Simulation summary

## hydroxyl-terminated alpha-Al2O3(1-102) with 4.1 terminal and 4.1 bridging OH groups per square nanometer, surface Al atom (bonded to 5 O, and to Cl of the adsorbate; 1.6 Å below the adsorbate-free surface's top heavy atom) beside reacted HCl (split into Cl (on Al) and H (on O)), coverage 0.82 per nm²
HSE06 ΔSCF on r2SCAN+rVV10 geometries results
remark: its lab check passed, but had no case like this; other products may be lower
core-level Al 2p3/2 binding-energy shift (relative to the substrate's own line): 0.46 eV

## C dangling bond (backed by three Si, a C adatom on the hollow site) with added H near the interface of SiO2 on the polar faces of 4H-SiC (model 3), 0.4 Å into the amorphous SiO2 from interface 1, the Si face, (0001), of 4H-SiC against SiO2
DFT-HSE06 results
remark: one site in one model; this method missed its lab check
isotropic Si-29 hyperfine coupling of the atom with the most spin (charge state -1): -672.9 MHz